With DFT-LDA, we obtain for polar o-Hf0.5Zr0.5O2 with 6.25% of the cations replaced by Ti ((111) film under -2% biaxial strain, one quasirandom Hf15Zr15Ti2O64 supercell, lowest of the unconstrained polarization-reversal paths found, 32 f.u. reversed) (remark: not checked against measurements) a switching barrier of 25.3 meV per formula unit.
Calculations on wurtzite Al0.75Sc0.25N containing 16.7 at.% yttrium relative to total cations (ε = -1% (biaxial), (0001) film, Al28Sc12Y8N48 SQS supercell, collective wurtzite-to-wurtzite inversion via the layered-hexagonal geometry) with r²SCAN (remark: not checked against measurements) yield a switching barrier of 304.4 meV per formula unit and an energy of the reversed state relative to the start, with the dopants left in place of -2.8 meV per formula unit.
Calculations on wurtzite AlN containing 16.7 at.% scandium relative to total cations ((0001) film under +2% biaxial strain, one quasirandom Al40Sc8N48 supercell, lowest of the unconstrained polarization-reversal paths found, 48 f.u. reversed) with GGA-PBEsol (remark: not checked against measurements) yield a switching barrier of 64.0 meV per formula unit.
With GGA-PBEsol, we obtain for polar orthorhombic (Pca21) HfO2 with Y on 12.5% of the cation sites and Ta on 12.5% of the cation sites (stress-free, one quasi-random Hf24Y4Ta4O64 cell, uniform polarization reversal with the polar and spacer layers swapping roles) (remark: not checked against measurements; another path to the same state is lower) a switching barrier of 69.9 meV per formula unit.